Calculated properties

gaseous WCl5(SH), name: pentachloro(sulfanyl)tungsten
functional: binary-encounter-Bethe (BEB) theory on G0W0 levels//ωB97X-D3(BJ)
remark: not checked against measurements
total electron impact ionisation cross-section at 12 eV: 0.712 Å²
total electron impact ionisation cross-section at 15 eV: 4.17 Å²
total electron impact ionisation cross-section at 20 eV: 10.9 Å²
total electron impact ionisation cross-section at 30 eV: 19.4 Å²
total electron impact ionisation cross-section at 50 eV: 25.6 Å²
total electron impact ionisation cross-section at 70 eV: 26.4 Å²

β-Ga2O3 (C2/m), Hg on Ga's site, charge +1, spin 1, on the Ga site with 6 O at a mean 2.00 Å, about Cs symmetry, nucleus: O with 2 Ga at 1.83 Å and 1 Hg at 2.09 Å, 2.09 Å from the atom with the most spin
functional: r2SCAN on HSE06 geometries
remark: in a test radical the isotropic part was over 25% off the all-electron value
isotropic hyperfine interaction with the oxygen-17 nucleus: -36.7 MHz
electron–nuclear dipolar coupling constant T for ¹⁷O (A∥ = A_iso + 2T): -14.2 MHz

initially bare amorphous InGaZnO4, then with 7.7 HCl per nm² added, recoil ejection of ZnCl from the surface, ZnCl (bridging ligands included) kicked normal to and out of the surface, 1 Zn-O, 2 Zn-Cl and 1 Cl-Zn bonds to the surface, Zn lying 0.91 Å below the top atom, 1.16 nm² lateral cell, 0 K
functional: r2SCAN molecular dynamics
remark: not checked against measurements; a learned potential made the glass
est. post-escape outward K.E. of ZnCl2 (recoil energy 6.186 eV): 1.03 eV
est. post-escape outward K.E. of ZnCl2 (recoil energy 10.31 eV): 4.48 eV

amorphous Hf2Si2O5N2, reaction Hf-O + NH3 → Hf-NH2 + H-O of one molecule with one Hf-O bond, at one 1.89 Å bond picked as typical, with the attacked Hf bonded to 3 O and 2 N, and the leaving O to 1 Si and 1 Hf at an angle of 157° to the bond
functional: r2SCAN+rVV10
remark: not checked against measurements; a learned potential made the glass; the search is unsure in glasses with a metal
energy of the unreacted molecule adjacent to the bond vs. the isolated molecule and guest-free glass: -0.67 eV

Cu (Fm-3m), cleavage fracture on a (100) plane decorated with Zr_Cu substitutional defects, Γ_Zr = 3.92 nm⁻² (1 per 4 primitive 2D cells), cell charge q = 0, cleaved between atomic planes spaced by 1.79 Å
functional: r2SCAN
remark: not checked against measurements
relaxed work of separation W_sep (both surfaces combined): 3.12 J/m²

2H-WS2 (P63/mmc) with Cl on 1.56% of the S sites (5.7×10²⁰ cm⁻³), bulk layered crystal, periodic array of neutral dopants, at the undoped r2SCAN+rVV10 lattice, site symmetry m, no spin-orbit coupling
functional: TASK on r2SCAN+rVV10 geometries
remark: not checked against measurements; another form is close in energy, and other methods may prefer it
energy of the conduction valley at 0.25 of the way from K to H relative to the band edge in the undoped host: 0.022 eV
Δ energy of the conduction valley 0.25 of the way from K to H above the CBM, doped vs. undoped: 0.055 eV

MoSe2 (2H polytype, P63/mmc) containing 6.7×10²⁰ Mn atoms per cm³ on 4.17% of its Mo lattice sites, bulk layered, fixed cell of the undoped crystal (r2SCAN+rVV10), periodic neutral dopants, C2v site, SOC excluded
functional: r2SCAN on r2SCAN+rVV10 geometries
remark: not checked against measurements; another form is close in energy, and other methods may prefer it; the valence band edge is ill-defined
energy of the lowest majority-spin VBM-derived level relative to the undoped VBM: -0.193 eV
spectral weight of the lowest level of the split valence band edge (majority spin): 57 %
ΔE_VBM (doped − undoped, 2nd-lowest sublevel, maj. spin): 0.175 eV
spectral weight of the second-lowest-energy component of the split valence band maximum in the majority-spin channel: 28 %
majority-spin shift on doping of the third-lowest sublevel of the split valence band edge: 0.501 eV
share of spectral weight in the third-lowest sublevel of the split VBM, majority spin: 11 %

Re (P6_3/mmc), calcium diffusion by exchange with a vacancy, substitutional on the Re site, paired with V_Re
functional: r2SCAN
remark: not checked against measurements
3D migration barrier: 1.88 eV
energy of the highest solute–vacancy exchange transition state above the lowest-energy solute–vacancy pair: 0.04 eV

initially bare tetragonal SrTiO3(001), SrO-ended, after replacing 5.0 O per nm² by 2 F each, reaction O(surface) + 2 HF(g) → 2 F(surface) + H2O(g), 1.21 nm² cell
functional: HSE06//r2SCAN+rVV10
remark: not checked against measurements; a rebuilt layer, which a real surface needn't reach
cumulative average reaction energy up to this coverage, starting from zero: -2.59 eV
mean differential reaction energy over the coverage step from 2.5 per nm² to this coverage: -2.66 eV

the reaction RuCl2(CO)3* → RuCl(CO)3* + Cl* on Al-terminated RuAl(100) precovered with 22.3 Ru per nm², 1.07 nm² cell
functional: rev-vdW-DF2
remark: the layer has a lower arrangement that the search missed; the layer rearranges into a lower form than its reference; the layer is metastable
breaking Ru-Cl bond distance at the TS: 3.04 Å
TS imaginary mode frequency with a frozen slab (absolute value): 67 cm-1
total net Bader charge of the adsorbed species in the TS geometry: -1.38 e
change in forward activation energy on including zero-point energy: -0.01 eV

H at an O vacancy site in amorphous Ga Zn oxide with Ga and Zn in the atomic ratio 1:5, mean over 4 sites with 1×Ga + 3×Zn around each
functional: HSE06
remark: a learned potential made the glass; not checked against measurements
lowest single-jump barrier, M–H → M′–H, charge +1: 1.46 eV

single Re atom on freestanding 1H-MoSe2 monolayer with one Se vacancy in the top Se layer
functional: rev-vdW-DF2 on r2SCAN+rVV10 geometries
remark: not checked against measurements; the top is a crossing of two electronic states; from below, a trap on the path costs more to leave; assumes that the spin changes freely; this method shows no barrier at that structure
crossing barrier from the lower face to the upper face, with the landed adatom as initial state: -0.36 eV

gas-phase formation of W(CH3O)(CH3)5 and CH4 from W(CH3)6 and CH3OH by protonolysis
functional: PW6B95-D3(BJ)//ωB97X-D3(BJ)
remark: the same calculation in ωB97M-V missed its lab check on activation energies
singlet TS enthalpy relative to isolated reactants (T = 298 K): 40.4 kJ/mol

amorphous In-Ga-Zn oxide (In:Ga:Zn = 3:1:1), O atom (bonded to 2 In and 1 Zn; 2.71 Å from the defect) at an O vacancy holding one H (charge -1; as H on metal; the missing O was bonded to 2 In and 2 Zn; nearest metals Zn at 1.9 Å, In at 2.2 Å, In at 2.3 Å, Zn at 2.3 Å and Zn at 3.0 Å)
functional: HSE06 on r2SCAN geometries
remark: such values missed their lab check; a learned potential made the glass; it may ionize in a larger cell; metals trap two of the electrons, and in HSE06 such forms are almost never as stable as charge +1
NQCC C_Q for ¹⁷O: -2.94 MHz

aqueous cleavage of the Si-O bond of Si(OH)2-O in the ring Si(OH)2O(SiH2O) (a cluster model of strained SiO2) by HO2⁻ (keeping its O-O bond), 3 extra explicit H2O, [etchant] = 1 M, associative pathway
functional: ωB97M-V/SMD//B3LYP-D4
remark: this method missed its lab check; another of the molecules may react from a side branch more easily
free energy of activation ΔG_act (25 °C, max. rise from reactants or any prior minimum): 35.4 kJ/mol
log10(k_Eyring/s⁻¹) per bond at 25 °C with 1 mol/L etchant: 6.6

Ga_i near the a-Al2O3/a-InGaZn4O7 interface, 0.2 Å into amorphous Al2O3 from interface 1, bonded to 4 O at charge +3 and to 3 O + 2 Zn at charge +1
functional: r2SCAN
remark: one site in one model; includes a wider rearrangement of the stack; the defect moves or rebonds away from this site; not converged with the cell's size; its depth differs with its charge; the same calculation in HSE06 missed its lab check
disproportionation energy U_eff for 2 D^q → D^(q+1) + D^(q−1), q = +2: -0.94 eV